First-principles data

According to r²SCAN, the (001) surface plane of BaGe (space group #63) (BaGe termination above BaGe) has a surface energy per unit area of 0.5 J/m^2. According to r²SCAN, the (112) surface of YNiAl4 (space group Cmcm) (ending in Al over Ni) has a surface energy per unit area of 1.4 J/m^2. At the r²SCAN level, the (010) surface of Y6PtS5 (space group C2/m) (ending in Y2S2 over Y2PtS) shows a surface energy per unit area of 1.1 J/m^2. According to r²SCAN, the (101) surface plane of BiOSe (space group #139) (Bi termination above O) has a surface energy per unit area of 0.4 J/m^2. According to r²SCAN, the (110) surface of SnO2 (space group Pbcn) (ending in O over Sn, O and O) has a surface energy per unit area of 1.4 J/m^2. According to r2SCAN+rVV10, the (001) surface plane of Ba$_{3}$O (space group #67) (Ba termination above 2 Ba) has a surface energy per unit area of 0.3 J/m^2. At the r2SCAN+rVV10 level, the (11$\bar{2}$) surface plane of SbSe$_{2}$ (space group #12) (SbSe$_{2}$ termination above SbSe$_{2}$) shows a surface energy per unit area of 0.3 J/m^2. At the r²SCAN level, the (10-10) surface of KCdZn2(BO3)2F (space group P-31c) (ending in Zn2F (out of Zn2B2O2F) over 2 O, B2O2 (out of Zn2B2O2F) and 2 O) shows a surface energy per unit area of 0.9 J/m^2. At the r²SCAN level, the (010) surface plane of CaH$_{2}$P$_{2}$O$_{7}$ (space group #15) (2 H termination above 2 O and 2 O) shows a surface energy per unit area of 0.6 J/m^2. At the r²SCAN level, the (010) surface plane of Hf$_{3}$TiN$_{2}$ (space group #38) (Hf termination above HfTiN$_{2}$) shows a surface energy per unit area of 2.5 J/m^2. According to r²SCAN, the (110) surface of Sr2PdO3 (space group Immm) (ending in half a plane of O over Sr2PdO2) has a surface energy per unit area of 1.1 J/m^2. According to r2SCAN+U, the (110) surface of GdMoO4 (space group I41/amd) (ending in half a plane of O over half a plane of GdMo, half a plane of O and 2 O) has a surface energy per unit area of 0.7 J/m^2. At the r2SCAN+U level, the (010) surface plane of Cs$_{3}$MnO$_{3}$ (space group #2) (Cs termination above Cs and 2 O) (remark: The ionisation energy lies outside the usual range, so it may be wrong) shows a surface energy per unit area of 0.2 J/m^2. According to r²SCAN, the (0001) surface plane of ZrMn$_{6}$Ge$_{6}$ (space group #191) (half a layer of Ge termination above Ge) has a surface energy per unit area of 1.6 J/m^2. At the r²SCAN level, the (110) surface of Ba6Fe8S15 (space group I4/m) (ending in half a plane of Ba2S over S) shows a surface energy per unit area of 0.5 J/m^2. At the r²SCAN level, the (110) surface plane of Sc$_{2}$MnRh$_{5}$B$_{2}$ (space group #127) (half a layer of Mn termination above ScRh$_{2}$) shows a surface energy per unit area of 2.1 J/m^2. At the r2SCAN+U level, the (20$\bar{1}$) surface plane of Sr$_{2}$Ti$_{6}$O$_{13}$ (space group #12) (O termination above O and Sr) shows a surface energy per unit area of 0.8 J/m^2. According to r²SCAN, the (201) surface plane of Dy$_{2}$Be$_{2}$GeO$_{7}$ (space group #113) (2 O termination above O) has a surface energy per unit area of 1.4 J/m^2. At the r2SCAN+rVV10 level, the (0001) surface of WS2 (space group P-6m2) (ending in S over W, S, S, W, S and S) shows a surface energy per unit area of 0.1 J/m^2. According to r2SCAN+rVV10, the (101) surface plane of InAlBi$_{2}$ (space group #122) (half a layer of Bi termination above In) has a surface energy per unit area of 0.6 J/m^2. According to r2SCAN+rVV10, the (001) surface plane of Al$_{2}$Te$_{5}$ (space group #12) (half a layer of Te termination above Te and AlTe) has a surface energy per unit area of 0.2 J/m^2. According to r2SCAN+rVV10, the C15H16AgN3O3S(010) surface (space group P-1) (terminated by H (out of 3 H) over H, a half-occupied layer of C, C, 2 H, H, C, 2 H (out of 3 H) and C) has a surface energy per unit area of 0.1 J/m^2. According to r²SCAN, the (110) surface of Gd3ScO (space group Pm-3m) (ending in half a plane of Gd over GdScO) has a surface energy per unit area of 1.2 J/m^2. At the r²SCAN level, the (110) surface plane of Nb$_{2}$O$_{3}$ (space group #15) (O termination above O and Nb) shows a surface energy per unit area of 1.9 J/m^2. At the r²SCAN level, the (010) surface plane of Mg$_{5}$In$_{2}$ (space group #72) (half a layer of Mg termination above Mg and In) shows a surface energy per unit area of 0.7 J/m^2. At the r²SCAN level, the (001) surface plane of Ni$_{5}$Ge (space group #12) (half a layer of Ge termination above Ni) shows a surface energy per unit area of 2.0 J/m^2. According to r²SCAN, the (010) surface plane of SrRuO$_{3}$ (space group #20) (half a layer of Sr$_{2}$O$_{2}$ termination above 2 O) has a surface energy per unit area of 1.1 J/m^2. At the r²SCAN level, the (011) surface plane of Ba$_{3}$Al$_{2}$Ge$_{2}$ (space group #71) (half a layer of Ba termination above Ba and Ge) shows a surface energy per unit area of 0.8 J/m^2. According to r²SCAN, the (2$\bar{1}$$\bar{1}$3) surface plane of Ca$_{2}$Ti$_{7}$O$_{16}$ (space group #148) (5 O termination above 3 O) has a surface energy per unit area of 0.7 J/m^2. At the r²SCAN level, the (100) surface plane of ScHf$_{2}$Fe$_{3}$ (space group #123) (half a layer of Fe termination above ScHf$_{2}$) shows a surface energy per unit area of 2.9 J/m^2. At the r²SCAN level, the (001) surface plane of tetragonal YbC$_{2}$ (C termination above Yb) shows a surface energy per unit area of 1.0 J/m^2. According to r²SCAN, the (112) surface plane of Sr$_{5}$Sn$_{3}$ (space group #140) (half a layer of Sr termination above Sr) has a surface energy per unit area of 0.6 J/m^2.